CuIr2O6 (space group P4_2/mnm), Ir-193 Mossbauer data by r2SCAN -> Ir isomer shift δ (vs. Ir metal) -0.18 mm/s